1. anatase (TiO$_2$), Al-vacancy pair (Al$_{Ti}$–V$_{O}$), charge +1: r2SCAN (remark: such values missed their lab check, which had only other elements; HSE06 may give another structure) Ti 2p initial-state CLS (binding-energy scale, perfect-crystal reference) of one atom at a distance of 2.6 Å from the defect centre -0.44 eV, initial-state ΔE$_B$(Ti 2p), defective minus perfect crystal, for a single atom 3.2 Å from the defect centre (lower signed value of 2 site types there) -0.37 eV, initial-state chemical shift of the titanium 2p binding energy, referenced to the perfect lattice, for the atom with the higher value of 2 distinct kinds lying 3.2 Å from the centre of the defect -0.02 eV, Ti 2p initial-state CLS (binding-energy scale, perfect-crystal reference) of one atom at a distance of 3.3 Å from the defect centre -0.03 eV, Ti 2p initial-state CLS (binding-energy scale, perfect-crystal reference) of one atom at a distance of 3.5 Å from the defect centre 0.20 eV